First-principles data

amorphous InGaZnO4 (cooled at 3 K/ps), In atom (neighbours O at 2.07, 2.15, 2.16, 2.24 and 2.38 Å; nearest metal Zn at 3.00 Å; 4.3 Å from the defect) at an O vacancy (charge +1; the missing O was bonded to 3 In and 1 Zn; nearest metals In at 2.1 Å, Zn at 2.2 Å, In at 2.6 Å, In at 3.1 Å and In at 3.3 Å) by r2SCAN (remark: not checked against measurements; a learned potential made the glass; it may ionize in a larger cell; this method's Ga and In couplings were 30 to 70% too small in two measured radicals; the isotropic part lacks core polarization; this form is never the stable one in HSE06) -> isotropic hyperfine constant A_iso of ¹¹⁵In 259 MHz, principal hyperfine parameter Aii of ¹¹⁵In (smallest in magnitude) 259 MHz, ¹¹⁵In hyperfine coupling tensor principal component (intermediate in magnitude) 259 MHz, principal ¹¹⁵In hyperfine coupling constant of greatest magnitude 261 MHz